First-principles data

PET-OMAD-S (machine-learned potential) gives AlB2-type YB2 in P6/mmm a bulk modulus of 154 GPa.

PBE predicts that RuRhAl2 in P4/mmm has a bulk modulus of 199 GPa.